Computed values

r²SCAN with half a core hole run on InGaZnO4 in the amorphous phase, O atom (neighbours Ga at 1.97 Å (which has 4 O), Ga at 1.99 Å (4 O), Ga at 2.02 Å (4 O), Zn at 2.20 Å (5 O); 2.43 Å from the defect) at an O vacancy (charge +2; the missing O was bonded to 1 Ga and 2 Zn; nearest metals Zn at 1.9 Å, Ga at 2.1 Å, Zn at 2.6 Å, Zn at 2.8 Å and Zn at 3.3 Å), broadened by 1 eV, energy scale aligned to the experimental peak of ZnO (remark: such values missed their lab check; a learned potential made the glass) finished: leading-edge position of the O K-edge XAS at σ_abs = 0.25 Mb = 532.48 eV, O K-edge absorption centroid position in the 528–548 eV window = 538.89 eV, O K-edge XAS peak position (1st of 3 peaks) = 534.4 eV, O K-edge absorption peak energy (2nd of 3 peaks) = 539.3 eV, E_peak (O K-edge absorption, peak 3 of 3) = 543.2 eV